Simulation summary

TPSS predicts that a neutral Fe vacancy in Fe2Al3 (I4/mmm) (25-atom cell, Fe-rich) (remark: doubtful: it includes the strain energy of another functional's geometry) has a formation energy E<sub>f</sub> of 1.55 eV.